Crystal & Symmetry & System & Theory & Remark & Result \\
\hline
hexagonal Pd$_{6}$Ge$_{2}$Si & P$\bar{6}$2m & ordered P$\bar{6}$2m structure with 42% unlike-atom pairs & PBEsol & - & N(E) within ~0.4 eV of E$_{F}$ 0.232 states/eV per atom \\
cubic CuNi$_{4}$GaSe$_{8}$ & F$\bar{4}$3m & under biaxial strain of +1.5% in the (110) plane & LDA & - & N(E) within ~0.4 eV of E$_{F}$ 0.590 states/eV per atom \\
MoReSn2S8 & Pmm2 & -0.5% uniaxial strain along [001] & LAK & - & N(E) within ~0.4 eV of E$_{F}$ 0.242 states/eV per atom \\
orthorhombic Sn$_{2}$Si$_{5}$ & Imma & same cell size and shape as Ge$_{2}$Si$_{5}$ & PBE & - & N(E) within ~0.4 eV of E$_{F}$ 0.133 states/eV per atom \\
trigonal Ga$_{5}$Al$_{5}$C$_{6}$As$_{2}$ & P3m1 & ε$_{biax}$ = +1% in the (0001) plane, all other strains zero & PBEsol & - & N(E) within ~0.4 eV of E$_{F}$ 0.107 states/eV per atom; average in-plane stress (tensile positive) 3.021 GPa \\
Sr₂HfRuO₆ & P4/mbm & - & LDA & - & N(E) within ~0.4 eV of E$_{F}$ 0.360 states/eV per atom; relative energy E$_{rel}$ (reference: I4/m ordering) 2.666 meV/atom \\
hexagonal Fe$_{7}$Sn$_{4}$ & P$\bar{6}$m2 & - & r²SCAN & - & N(E) within ~0.4 eV of E$_{F}$ 0.649 states/eV per atom; DOS spin polarization near E$_{F}$ -57.77 %; max. atomic spin moment m$_{s}$ 2.838 Bohr magnetons \\
orthorhombic Ta$_{2}$WMoS$_{8}$ & Pmm2 & - & r2SCAN+rVV10 & - & N(E) within ~0.4 eV of E$_{F}$ 0.374 states/eV per atom \\
Sn4S3Se5 & P3m1 & - & rev-vdW-DF2 & - & N(E) within ~0.4 eV of E$_{F}$ 0.433 states/eV per atom \\
rhombohedral Ta$_{2}$MoCo$_{9}$ & R3m & under biaxial strain of -0.8% in the (0001) plane & revPBE & - & N(E) within ~0.4 eV of E$_{F}$ 0.933 states/eV per atom \\
orthorhombic AgCuAs₂S₂ & No. 31 & ε_biax = -2% in the (010) plane & PBE & - & N(E) within ~0.4 eV of E$_{F}$ 0.083 states/eV per atom; energy relative to the unstrained structure 5.133 meV/atom; average in-plane stress (tensile positive) -1.853 GPa \\
Ta3SbSe10 & Pmm2 & - & r²SCAN & - & N(E) within ~0.4 eV of E$_{F}$ 0.427 states/eV per atom \\
orthorhombic W$_{2}$ReO$_{9}$ & Cmmm & - & PW91 & doubtful & N(E) within ~0.4 eV of E$_{F}$ 0.154 states/eV per atom \\
monoclinic CoAuAg$_{6}$In$_{4}$ & Cm & - & PBEsol & - & N(E) within ~0.4 eV of E$_{F}$ 0.515 states/eV per atom; DOS spin polarization near E$_{F}$ -35.12 %; max. atomic spin moment m$_{s}$ 1.078 Bohr magnetons \\
orthorhombic Cu$_{12}$Sn$_{3}$Sb & Pmm2 & - & PBEsol & - & N(E) within ~0.4 eV of E$_{F}$ 0.241 states/eV per atom \\
tetragonal Fe$_{2}$PtPd & P4/mmm & spin-paired calculation & r²SCAN & - & N(E) within ~0.4 eV of E$_{F}$ 2.067 states/eV per atom \\
ZnCdPbO3 & P4mm & - & r²SCAN & - & N(E) within ~0.4 eV of E$_{F}$ 0.046 states/eV per atom \\
monoclinic ordered Ta$_{0.5}$Nb$_{0.5}$Al$_{3}$ & C2 & - & PBEsol & - & N(E) within ~0.4 eV of E$_{F}$ 0.166 states/eV per atom; E − E(C2/m order, 50% unlike pairs) -0.081 meV/atom \\
Mn2PdZn & P4/mmm & - & WC & - & N(E) within ~0.4 eV of E$_{F}$ 0.824 states/eV per atom; max. atomic spin moment m$_{s}$ 3.481 Bohr magnetons \\
tetragonal TiNiCu$_{2}$Al$_{8}$ & P422 & under biaxial strain of -1.2% in the (110) plane & PBEsol & - & N(E) within ~0.4 eV of E$_{F}$ 0.448 states/eV per atom; energy relative to the unstrained structure 1.787 meV/atom; average in-plane stress (tensile positive) -1.733 GPa \\
monoclinic Sn$_{2}$Ge$_{3}$Si$_{7}$ & Cm & +1.5% [001] uniaxial strain & r²SCAN & - & N(E) within ~0.4 eV of E$_{F}$ 0.163 states/eV per atom; energy relative to the unstrained structure 2.418 meV/atom; uniaxial normal stress (compression negative) 2.303 GPa \\
monoclinic TiMo$_{2}$SnSe$_{8}$ & C2/m & -3% [001] uniaxial strain & RPBE & - & N(E) within ~0.4 eV of E$_{F}$ 0.499 states/eV per atom \\
tetragonal Pd$_{8}$In$_{2}$Se & P4/mmm & - & optB88-vdW & - & N(E) within ~0.4 eV of E$_{F}$ 0.345 states/eV per atom \\
trigonal ZrTiSe$_{2}$S$_{2}$ & P3m1 & under biaxial strain of +1% in the (0001) plane & LDA & - & N(E) within ~0.4 eV of E$_{F}$ 0.247 states/eV per atom \\
lacunar spinel Mo$_{4}$AlS$_{8}$ & F$\bar{4}$3m & under biaxial strain of +1.5% in the (001) plane & PBEsol & doubtful: the average over energy may be far from the value at the Fermi level itself, and can even change the other way & N(E) within ~0.4 eV of E$_{F}$ 0.368 states/eV per atom; DOS spin polarization near E$_{F}$ -13.26 % \\
orthorhombic CrFePtPd & Pmm2 & - & PBEsol & - & N(E) within ~0.4 eV of E$_{F}$ 0.950 states/eV per atom; max. atomic spin moment m$_{s}$ 2.813 Bohr magnetons \\
trigonal BAlAsSb & P3m1 & at 4 GPa & PBE & - & N(E) within ~0.4 eV of E$_{F}$ 0.072 states/eV per atom \\
orthorhombic FePt$_{2}$Mn & Pmmm & -3% [010] uniaxial strain & PBEsol & - & N(E) within ~0.4 eV of E$_{F}$ 0.677 states/eV per atom; max. atomic spin moment m$_{s}$ 3.403 Bohr magnetons; uniaxial normal stress (compression negative) -5.578 GPa \\
orthorhombic Au$_{3}$In$_{5}$Sn$_{3}$Sb & Amm2 & under biaxial strain of -0.75% in the (001) plane & PBEsol & - & N(E) within ~0.4 eV of E$_{F}$ 0.426 states/eV per atom; energy relative to the unstrained structure 0.704 meV/atom; average in-plane stress (tensile positive) -0.475 GPa \\
tetragonal InGa$_{3}$Sb$_{2}$P$_{6}$ & P$\bar{4}$m2 & same cell size and shape as InGa$_{3}$Al$_{2}$P$_{6}$ & PBE & - & N(E) within ~0.4 eV of E$_{F}$ 0.425 states/eV per atom \\
monoclinic ZrWGe$_{4}$ & P2 & ε$_{biax}$ = +1.5% in the (001) plane, all other strains zero & optB88-vdW & - & N(E) within ~0.4 eV of E$_{F}$ 0.374 states/eV per atom \\
hexagonal ZrNb$_{2}$N$_{3}$ & P$\bar{6}$2m & same cell size and shape as TaNb$_{2}$N$_{3}$ & PBE & - & N(E) within ~0.4 eV of E$_{F}$ 0.322 states/eV per atom \\